DFT results

the CsCl-type RhAl(110) / one sheet of graphene / CsCl-type RhAl(110) junction (listed from the bottom up, matched at 5:12:5 surface cells, strained by up to 0.6%, each crystal's close-packed rows turned from the last one's by 5° then 5°, taking the sheet's zigzag rows) was studied in r²SCAN+rVV10 (remark: an idealized interface), where its interlayer spacing (between the lower RhAl and the graphene) equals 3.52 Å, its shortest Al-C distance (between the lower RhAl and the graphene) equals 3.47 Å and its shortest Rh-C distance (between the lower RhAl and the graphene) equals 3.61 Å. Within RPBE//r²SCAN+rVV10, the reaction OH* + H* → H2O(g) (recombinative desorption) at two neighbouring top atoms (Ga-OH and Ga-H) on otherwise H-terminated GaN(0001) (H on three top atoms in four, 1.05 nm² cell) (remark: r2SCAN+rVV10 missed its lab check on barriers) is found to have an energy barrier of 1.50 eV, a reverse barrier from the adsorbed products of 0.08 eV and an energetic span δE, max(Ej − Ei) with state j after state i, desorption included of 2.16 eV. OH⁻-induced silicon–oxygen bond cleavage in SiF₃–OB(OH)₃⁻ (a molecular model of borosilicate glass) in aqueous medium (3 further explicit waters, etchant at 1 mol/L, an alternative to the lowest path found, associative path) was studied in PBE0-D3(BJ)/SMD//B3LYP-D4 (remark: this method missed its lab check; continuum solvation is poor at so high a charge), where its Gibbs energy of activation at 25 °C taken as the largest increase from the reactants or any preceding minimum equals 59.4 kJ/mol. Within r²SCAN, a Zn atom (bonded to 5 O; 2.72 Å from the defect) at interstitial H (charge +1; as a hydroxyl; nearest metals Zn at 2.3 Å, Zn at 2.6 Å, Zn at 2.7 Å, In at 2.8 Å and In at 2.8 Å) in amorphous indium gallium zinc oxide with an atomic ratio of In:Ga:Zn = 4:2:3 (remark: such values missed their lab check; a learned potential made the glass) is found to have a ⁶⁷Zn quadrupole coupling constant (C_Q) of 7.1 MHz and an EFG asymmetry parameter η of 0.84. Within r²SCAN, P-4m2 Si₃Ge with 2.5×10²⁰ C atoms/cm³ occupying 2.08% of the Ge positions (ordered alloy, periodic array of neutral dopants, at the undoped r2SCAN lattice, no spin-orbit coupling) (remark: not checked against measurements) is found to have a computed energy gap of the pure host crystal of 0.553 eV and a computed HOMO–LUMO gap of the doped supercell over the sampled k-points of 0.558 eV. Nb on W's site in free-standing monolayer WSe2 (2H) under 2% biaxial compression was studied in r²SCAN+rVV10 (remark: depends on the cell's size; a carrier spreads over the cell; such values missed their lab check), where its (0/1−) CTL above the VBM equals 0.45 eV, its (0/1−) CTL below the CBM equals 1.32 eV and its vacuum-referenced (0/-1) charge transition level equals -4.82 eV. The reaction O-H* + O-SiH2(NEt2)* → (O)2SiH2* + HNEt2 (later ligand exchange; following O-H* + SiH2(NEt2)2 → O-SiH2(NEt2)* + HNEt2; the grafted Si is bonded to one O of the surface) on hydroxylated alpha-Al₂O₃ (0001) surface with 15.3 bridging OH groups per square nanometre (1.37 nm² cell) was studied in HSE06-D3(BJ)//r²SCAN+rVV10 (remark: not checked against measurements), where its reaction energy to infinitely separated products (best site among those sampled) equals 0.52 eV and its pre-desorption reaction energy (to adsorbed products) equals 0.49 eV. Within r²SCAN, an O atom (bonded to 2 Ga and 1 Zn; 2.89 Å from the defect) at an O vacancy holding two H (charge 0; as two H on metals; the missing O was bonded to 1 In, 1 Ga and 1 Zn; nearest metals Ga at 2.0 Å, Zn at 2.2 Å, In at 2.2 Å, Ga at 3.0 Å and Zn at 3.7 Å) in amorphous InGaZnO₄ with a low mass density of 4.75 g cm⁻³ (remark: not checked against measurements; a learned potential made the glass; with the core hole its sign may differ) is found to have an initial-state contribution to the O 1s binding energy shift from the average over O atoms in the defect-free film of 0.50 eV and an initial-state O 1s core-level binding energy shift relative to the same atom in the defect-free structure of 0.04 eV. Within ωB97X-D3(BJ), the activated complex through which SiHCl₃ and Zn(C₂H₅)₂ exchange ligands in the gas phase to form SiHCl₂CH₂CH₃ and Zn(C₂H₅)Cl (singlet path) is found to have an absolute frequency of the imaginary mode of 162 cm^-1, a length of the extra silicon-zinc bond connecting the two reaction partners of 2.68 Å, a MBO(Si–Zn) for the additional bond between reactants 1 and 2 of 0.13, a length of the extra chlorine-zinc bond connecting the two reaction partners of 2.60 Å, a MBO(Cl–Zn) for the additional bond between reactants 1 and 2 of 0.26 and a Hirshfeld charge of the first reactant fragment of -0.12 e. an isolated Ru adatom on a monolayer of Co grown pseudomorphically on Ru(0001) was studied in PBEsol (remark: functionals disagree on its spin; the added element's arrangement is assumed), where its dTS(ad–Co), shortest, lowest-barrier hop equals 2.22 Å, its height h at the TS of the most favorable hop, above the top atom of the clean surface equals 1.39 Å, its Bader partial charge at the lowest-barrier hop's transition state equals -0.16 e and its abs(ms) of the adatom from Hirshfeld partitioning, saddle point of the lowest-barrier hop equals 1.37 μB. Within r²SCAN-D4//ωB97X-D3(BJ), gaseous Pt(PMe3) (name: (trimethylphosphine)platinum) (remark: not checked against measurements; more diffuse functions might bind the anion more) is found to have an electron affinity (adiabatic) of 0.35 eV and a vertical electron detachment energy of the anion of 0.42 eV. Within r²SCAN + Boltzmann transport (3- and 4-phonon scattering), c-boron phosphide (remark: only informally compared with measurements) is found to have a κL (300 K, isotopically pure) of 527 W m-1 K-1. Within ωB97M-V/SMD//B3LYP-D4 with no outer waters, the aqueous conversion of [In(H3SiO4)2(H2O)4]⁺ (octahedral, singlet, ligand bound by 2 O, protonated at O ×6) to [In(H3SiO4)2(H2O)5]⁺ (pentagonal bipyramidal, singlet, ligand bound by 2 O, protonated at O ×6) (balanced by liquid water; ligand, in any protonation state: silicate) (remark: not checked against measurements) is found to have a Gibbs energy change under standard-state conditions at 25 °C of 21.1 kJ/mol. Within r²SCAN+rVV10 on rescaled rev-vdW-DF2 geometries, one antimony atom incorporated on the tungsten sublattice of tetragonal WSi₂ at 3.1 Å below the silicon-terminated (112) face (remark: the same calculation in rev-vdW-DF2 missed its lab check on pure metals; metastable, as a structure with a displaced host atom lies over 1 eV lower) is found to have a substitution energy E_sub with SbH₃ gas minus 3/2 H₂ as the Sb reservoir and solid W as the W reservoir of 3.30 eV and a segregation energy E_seg with respect to the same type of site at a depth of 5.1 Å (negative if this site is favoured) of -1.05 eV. Within rev-vdW-DF2//r²SCAN+rVV10, the reaction Hf(hfac)* + F* + Hhfac(g) → Hf(hfac)2* + HF(g) at the added Hf atom (originally bonded to 6 F) on HfF₄(100) plus one HfF₄ unit (1.52 nm² cell) (remark: not checked against measurements) is found to have a reaction energy of the ligand uptake step of -0.34 eV. cubic tantalum mononitride (Fm-3m, cubic) (in tension along [111], other stresses relaxed) was studied in r²SCAN (remark: in r2SCAN the structure is unstable, or nearly so, even before it's strained), where its volume strain εV in tension at ε = 15% equals 2.5 %, its volume strain εV in tension at ε = 17.5% equals 3.4 %, its volume strain εV in tension at ε = 20% equals 4.5 %, its volume strain εV in tension at ε = 22.5% equals 5.8 %, its volume strain εV in tension at ε = 25% equals 7.3 % and its volume strain εV in tension at ε = 27.5% equals 8.9 %. Within ωB97M-V//ωB97X-D3(BJ), gaseous Ir(C5Me5)(CO) (name: carbonyl(pentamethylcyclopentadienyl)iridium) (remark: not checked against measurements) is found to have a vertical electron detachment energy of the anion of 1.51 eV. Within r²SCAN, HfO₂ in the tetragonal P42/nmc phase with 6.25% anion-site N substitution and compensating vacancies on 3.12% of the O sites (stress-free, Hf32O58N4 cell) (remark: not checked against measurements; the tetragonal cell is distorted, and is tetragonal only on average) is found to have a ⟨ε∞⟩ of 4.88. the addition channel of the gas-phase MoO₂F₂ + SiH₄ reaction leading to MoH(O)(SiH₃O)F₂ was studied in transition-state theory with Eckart tunneling on r²SCAN-D4//ωB97X-D3(BJ) (remark: not checked against measurements; may be far slower at low pressure), where its log10(k∞/cm³ molecule⁻¹ s⁻¹) at 100 °C equals -22.8, its log10(k∞/cm³ molecule⁻¹ s⁻¹) at 200 °C equals -20.8, its log10(k∞/cm³ molecule⁻¹ s⁻¹) at 300 °C equals -19.4 and its log10(k∞/cm³ molecule⁻¹ s⁻¹) at 400 °C equals -18.5. Within r²SCAN+rVV10, wurtzite GaN:Mg (6.25% of cation sites) with compensating N vacancies (2.08% of N sites) (stress-free, one quasi-random Ga45Mg3N47 cell) is found to have a volumetric mass density of 5.832 g/cc, an effective polar phonon frequency for E ⊥ c of 550 cm^-1 and an effective IR-active phonon frequency for E ∥ c of 525 cm^-1. An O atom (bonded to 4 Zn; 3.04 Å from the defect) at an O vacancy holding one H (charge +1; as H on metal; the missing O was bonded to 1 Ga and 3 Zn; nearest metals Zn at 1.5 Å, Zn at 2.1 Å, Zn at 2.1 Å, Ga at 2.4 Å and Zn at 3.4 Å) in a-GaZnO (Ga:Zn = 1:5) was studied in LAK on r²SCAN geometries (remark: such values missed their lab check; a learned potential made the glass), where its ¹⁷O quadrupolar coupling constant C_Q equals -3.39 MHz. the aqueous reaction PH(O)(OCH₂CH₃)-OCH₂CH₃ + OH⁻ (P–O bond scission) (3 further explicit waters, etchant at 1 mol/L, associative path) was studied in PBE0-D3(BJ)/SMD//B3LYP-D4 (remark: this method missed its lab check), where its relative Gibbs energy of the pre-reactive complex (25 °C, separated reactants as zero) equals 30.5 kJ/mol, its Gibbs free energy of the first transition state (P-O bond formation) relative to the separated reactants at 25 °C equals 70.9 kJ/mol, its ΔG of the adduct intermediate with respect to the separate reactants at 25 °C equals 45.5 kJ/mol, its free energy at 25 °C of the transition state TS2 for P–O cleavage with 2-fold H transfer relative to the reactants at infinite separation equals 53.7 kJ/mol and its Gibbs energy ΔG of the post-reactive complex relative to the reactants at infinite separation (25 °C) equals -66.7 kJ/mol. A Zr atom (bonded to 3 N and 5 C) of intact adsorbed ZrCp(NMe2)3 on bare Mo(110) (coverage 0.89 per nm²) was studied in RPBE ΔSCF on r²SCAN+rVV10 geometries (remark: its lab check passed, but had no case like this; its calibration, in a metal, may not carry over; less sure for a transition metal in a compound), where its Fermi-referenced Zr 3d5/2 XPS binding energy calibrated to a single measured peak equals 180.22 eV. Within PBE0-D3(BJ)//ωB97X-D3(BJ), the gas-phase ion-pair dissociation e⁻ + SF₂Br → SFBr⁺ + F⁻ + e⁻ (remark: not checked against measurements) is found to have a thermochemical onset at 0 K of 8.34 eV.